Q: What does r2SCAN+rVV10 give for SnCs$_{2}$Sb$_{2}$ (Ibam, No. 72)?
A: The per-atom electron population of the occupied Cs(5p) states is 6.0, the occupied Cs 5p band centre relative to the VBM is -9.46 eV, the per-atom electron population of the occupied Sn(5s) states is 1.4, the occupied Sn 5s band centre relative to the VBM is -7.61 eV, the per-atom electron population of the occupied Sn(5p) states is 2.5 and the per-atom electron population of the occupied Sb(5s) states is 1.7.

Task: estimate the r2SCAN meta-GGA result for half-Heusler BiNiGd.
Answer: per-atom electron population of the occupied Gd(5d) states 2.3, occupied Gd 5d band centre relative to the VBM -2.44 eV, per-atom electron population of the occupied Gd(4f) states 7.1, occupied Gd 4f band centre relative to the VBM -5.23 eV, per-atom electron population of the occupied Ni(3d) states 8.9 and occupied Ni 3d band centre relative to the VBM -1.67 eV

Q: What does r2SCAN+rVV10 give for InYS$_{3}$ (P2$_{1}$/m, No. 11)?
A: The per-atom electron population of the occupied Y(4d) states is 1.7, the per-atom electron population of the occupied In(5s) states is 0.9, the occupied In 5s band centre relative to the VBM is -5.99 eV, the per-atom electron population of the occupied In(5p) states is 1.5, the per-atom electron population of the occupied S(3p) states is 4.7 and the occupied S 3p band centre relative to the VBM is -1.63 eV.

Task: estimate the r2SCAN meta-GGA result for YIr2Si2 (I4/mmm).
Answer: per-atom electron population of the occupied Y(4d) states 2.1, centroid of the occupied Y 4d PDOS (E$_{F}$ = 0) -3.24 eV, per-atom electron population of the occupied Ir(5d) states 8.1, centroid of the occupied Ir 5d PDOS (E$_{F}$ = 0) -3.87 eV, per-atom electron population of the occupied Si(3p) states 2.9 and centroid of the occupied Si 3p PDOS (E$_{F}$ = 0) -4.70 eV

Q: What does r2SCAN meta-GGA give for Mn2CoInC (P4/mmm)?
A: The per-atom electron population of the occupied Mn(3d) states is 5.6, the centroid of the occupied Mn 3d PDOS (E$_{F}$ = 0) is -3.06 eV, the per-atom electron population of the occupied Co(3d) states is 7.7, the centroid of the occupied Co 3d PDOS (E$_{F}$ = 0) is -2.38 eV, the per-atom electron population of the occupied In(5s) states is 1.3 and the centroid of the occupied In 5s PDOS (E$_{F}$ = 0) is -7.12 eV.

Task: estimate the r2SCAN+rVV10 result for BaTi3Bi4 (Fmmm).
Answer: per-atom electron population of the occupied Ba(5p) states 6.0, centroid of the occupied Ba 5p PDOS (E$_{F}$ = 0) -14.00 eV, per-atom electron population of the occupied Ti(3d) states 3.0, centroid of the occupied Ti 3d PDOS (E$_{F}$ = 0) -1.32 eV, per-atom electron population of the occupied Bi(6s) states 1.8 and centroid of the occupied Bi 6s PDOS (E$_{F}$ = 0) -10.95 eV

Task: estimate the r2SCAN meta-GGA result for TaNb4Mn5 (P4/mmm).
Answer: per-atom electron population of the occupied Ta(5d) states 4.0, centroid of the occupied Ta 5d PDOS (E$_{F}$ = 0) -2.86 eV, per-atom electron population of the occupied Nb(4d) states 4.3, centroid of the occupied Nb 4d PDOS (E$_{F}$ = 0) -2.79 eV, per-atom electron population of the occupied Mn(3d) states 5.9 and centroid of the occupied Mn 3d PDOS (E$_{F}$ = 0) -1.91 eV

Task: estimate the r2SCAN meta-GGA result for TiRuIrGa (F-43m).
Answer: per-atom electron population of the occupied Ti(3d) states 2.7, occupied Ti 3d band centre relative to the VBM -3.47 eV, per-atom electron population of the occupied Ru(4d) states 7.4, occupied Ru 4d band centre relative to the VBM -3.17 eV, per-atom electron population of the occupied Ir(5d) states 8.0 and occupied Ir 5d band centre relative to the VBM -4.07 eV